Computed values

SiO$_{2}$(0001) (α-quartz, 9.7 geminal SiOH/nm²), etch step (*O)SiF3 + NH3(g) → *OH + SiF3(NH2)(g) (NH3 breaking the last Si-O back bond; once the site has reacted with 1 HF), simulation cell of 1.44 nm²; RPBE//r²SCAN+rVV10 (remark: r2SCAN+rVV10 missed its lab check on barriers; a better way to the gas may need less; a higher saddle may lie on the way); overall barrier (largest rise from any state to a later one, desorption included) 1.41 eV
hydroxylated monoclinic HfO2(-111), with 2.3 terminal OH and 2.3 bridging OH per nm², reaction O-H* + Hf(NEtMe)4 → O-Hf(NEtMe)3* + HNEtMe (first ligand exchange), 1.31 nm² cell; rev-vdW-DF2//r²SCAN+rVV10 (remark: r2SCAN+rVV10 missed its lab check on barriers; a lower path may exist; includes a rearrangement after desorption); overall barrier (largest rise from any state to a later one, desorption included) 0.17 eV
Ir(111) with 1.0 Br per nm² on its terrace, etch step *IrBr2 + *Br → IrBr3(g) (the Ir is an adatom, and takes Br from the terrace), 1.02 nm² cell; r²SCAN+rVV10 (remark: not checked against measurements; a higher saddle may lie on the way; the open-shell product is less sure); overall barrier (largest rise from any state to a later one, desorption included) 5.32 eV
Co(0001) with 1.2×10¹⁴ Cl/cm² on its terrace, etch step *CoCl2 + *Cl → CoCl3(g) (the Co is an adatom, and takes Cl from the terrace), surface area of 0.84 nm² per cell; RPBE//r²SCAN+rVV10 (remark: not checked against measurements; a higher saddle may lie on the way; the open-shell product is less sure; the saddle may be that of another motion); overall barrier (largest rise from any state to a later one, desorption included) 2.71 eV
inward diffusion of B at the Ru(0001) surface, 1.7 B atoms/nm², from its most stable site up to 2.15 Å deep to that 2.15 to 4.3 Å deep; rev-vdW-DF2 (remark: not checked against measurements); overall barrier (without zero-point energy) 2.59 eV; zero-point correction to the barrier 0.01 eV; rate prefactor (300 °C) 5.3e+12 s⁻¹
inward hopping of B atoms at the stepped (321) facet of Mo, θ_B = 1.8 atoms/nm², lowest surface minimum → lowest subsurface minimum ≤ 2.15 Å deep; r²SCAN+rVV10 on rescaled rev-vdW-DF2 geometries (remark: not checked against measurements); overall barrier (without zero-point energy) 2.31 eV
inward migration of oxygen at the Al/Ir-terminated (110) surface of IrAl, 5 O adatoms per cell (9.8 per nm²), the least tightly bound one going from its lowest-energy adsorbed state to its lowest-energy absorbed state up to 2.15 Å deep, the rest staying on the surface; BEEF-vdW on rescaled rev-vdW-DF2 geometries (remark: not checked against measurements; the saddle leads to a state with another adatom moved); overall barrier (without zero-point energy) 1.90 eV
Nb(110) with 0.8×10¹⁴ F/cm² on its terrace, etch step *NbF2 + *F → NbF3(g) (the Nb is an adatom, and takes F from the terrace), surface area of 1.23 nm² per cell; RPBE//r²SCAN+rVV10 (remark: not checked against measurements; the open-shell product is less sure); overall barrier (largest rise from any state to a later one, desorption included) 2.91 eV
H-covered Si(001)-2×1, strained by +1.5% in its plane, reaction H* + H* → H2(g) (recombinative desorption; both atoms leave one Si atom) with both atoms from the first of two neighbouring top atoms that aren't dimerised (SiH-H and SiH-H), A = 2.44 nm² per surface cell; ωB97M-V//r²SCAN+rVV10 (remark: r2SCAN+rVV10 missed its lab check on barriers; includes a rearrangement after desorption); overall barrier (largest rise from any state to a later one, desorption included) 2.05 eV
diffusion of subsurface O toward the Cu(111) surface, oxygen at 2.0 atoms/nm², resurfacing from the most favorable site at most 2.15 Å deep to the most favorable surface site; rev-vdW-DF2; overall barrier (without zero-point energy) 0.07 eV; zero-point correction to the barrier 0 eV; rate prefactor (300 °C) 4.6e+12 s⁻¹
C diffusion into the Rh(111) surface, 1.8 × 10¹⁴ C atoms/cm², migration from the most favorable site no deeper than 2.15 Å to the most favorable one 2.15–4.3 Å deep; RPBE on rescaled rev-vdW-DF2 geometries; overall barrier (without zero-point energy) 2.38 eV
W(110) with 0.9×10¹⁴ F/cm² on its terrace, etch step *WF3 + *F → WF4(g) (the W is an adatom, and takes F from the terrace), surface area of 1.13 nm² per cell; r²SCAN+rVV10 (remark: not checked against measurements; a structure isn't fully relaxed); overall barrier (largest rise from any state to a later one, desorption included) 5.16 eV
outward migration of atomic carbon at the aluminum-terminated (100) surface of RuAl, carbon at 1.4 atoms/nm², resurfacing from the most favorable site at most 2.15 Å deep to the most favorable surface site; BEEF-vdW on rescaled rev-vdW-DF2 geometries (remark: not checked against measurements); overall barrier (without zero-point energy) 0.91 eV
fluorinated m-ZrO$_{2}$($\bar{1}$11) with 18.0 F/nm², ligand transfer F* + HBr → Br* + HF, which hands Br to a top Zr atom (originally bonded to 5 F and 3 O), surface area of 1.33 nm² per cell; rev-vdW-DF2//r²SCAN+rVV10 (remark: r2SCAN+rVV10 missed its lab check on barriers; a higher saddle may lie on the way; no saddle was found; the ligand ends on another atom; the starting site has a lower form; the surface is metastable, as it has a lower form); overall barrier (largest rise from any state to a later one, desorption included) 0.64 eV
B out-diffusion at the Si-terminated C54-TiSi$_{2}$(111) surface, axes a < b < c, 1.5 B atoms/nm², from its most stable site up to 2.15 Å deep to that on the surface; r²SCAN+rVV10 on rescaled rev-vdW-DF2 geometries (remark: not checked against measurements; the clean surface is partly reconstructed); overall barrier (without zero-point energy) 0.83 eV
outward migration of atomic boron at the aluminum-terminated (110) surface of Al$_{3}$Ta, boron at 1.4 atoms/nm², resurfacing from the most favorable site at most 2.15 Å deep to the most favorable surface site; r²SCAN+rVV10 on rescaled rev-vdW-DF2 geometries (remark: not checked against measurements; a lower route may have been missed; the saddle leads to a state with a displaced host atom); overall barrier (without zero-point energy) 1.32 eV
inward diffusion of H at the Ru/Si-terminated CsCl-type RuSi(110) surface, 1.4 × 10¹⁴ H atoms/cm², migration from the most favorable site no deeper than 2.15 Å to the most favorable one 2.15–4.3 Å deep; BEEF-vdW on rescaled rev-vdW-DF2 geometries (remark: not checked against measurements); overall barrier (without zero-point energy) 0.69 eV
fluorinated alpha-Al$_{2}$O$_{3}$(0001), 15.3 F/nm², ligand transfer F* + Al(CH3)3 → CH3* + AlF(CH3)2, which hands CH3 to a top Al atom (originally bonded to 3 O and 3 F), surface area of 1.37 nm² per cell; RPBE//r²SCAN+rVV10 (remark: r2SCAN+rVV10 missed its lab check on barriers; a surface atom is also pulled from its site; the product has a lower form); overall barrier (largest rise from any state to a later one, desorption included) 1.87 eV
Si0.5Ge0.5(100), with OH on each dimer's Si and H on its Ge, on alternate sides of the row, reaction O-H* + Hf(NMe2)4 → O-Hf(NMe2)3* + HNMe2 (first ligand exchange), A = 1.22 nm² per surface cell; rev-vdW-DF2//r²SCAN+rVV10 (remark: r2SCAN+rVV10 missed its lab check on barriers; no saddle was found; one random arrangement of the alloy); overall barrier (largest rise from any state to a later one, desorption included) 0.81 eV